the aqueous half-reaction [Co(NH3)6]³⁺ + e⁻ ⇌ [Co(NH3)6]²⁺ was studied in ωB97M-V/C-PCM//B3LYP-D4 with no outer waters and a literature proton hydration energy (remark: the same calculation in ωB97M-V/SMD missed its lab check), where its standard electrode potential vs SHE equals 0.85 V. Within B3LYP-D4/C-PCM, the first transition state in the aqueous cleavage of the Si-C bond of Si(CH2SiH3)(OH)2-CH2SiH3 (a cluster model of SiC or SiCO) by OH⁻ (3 further explicit waters, etchant at 1 mol/L, associative path; at this point: Si-O forms) is found to have an internuclear distance of the scissile Si–C bond to the leaving group of 1.887 Å, an imaginary frequency (absolute value) of 160 cm^-1, an incipient Si–O bond length of 2.227 Å and a forming bond–leaving group bond angle of 85 deg. Within hybrid DFT (HSE06), a vacancy of Ga in CuAu-I ordered InGaAs2 (space group P-4m2) (an ordered alloy, in its lowest form at each charge) (remark: not checked against measurements) is found to have a change in defect formation energy at -1.5% volumetric strain under hydrostatic deformation, charge state -2, Fermi level at the VBM of -85 meV, a change in defect formation energy at +1.5% volumetric strain under hydrostatic deformation, charge state -2, Fermi level at the VBM of 59 meV, a strain-induced shift in formation energy under -2% in-plane biaxial strain on (001), q = -2, E_F = E_VBM of -232 meV, a strain-induced shift in formation energy under +2% in-plane biaxial strain on (001), q = -2, E_F = E_VBM of 27 meV, a change in defect formation energy at -1% strain under uniaxial stress along [100] of the tetragonal cell for charge state -2, most favorable orientation, Fermi level at the VBM of -132 meV and a change in defect formation energy at +1% strain under uniaxial stress along [100] of the tetragonal cell for charge state -2, most favorable orientation, Fermi level at the VBM of -44 meV. A C atom (bonded to 2 H, O and C) of intact adsorbed EtOH on bare a-InGaZnO4 (coverage 0.86 per nm²) was studied in PBEsol ΔSCF on r2SCAN+rVV10 geometries (remark: not checked against measurements; one small patch, and a learned potential made the glass), where its core-level C 1s binding-energy shift (relative to C bonded to 2 H, O and C in gaseous EtOH) equals 0.22 eV.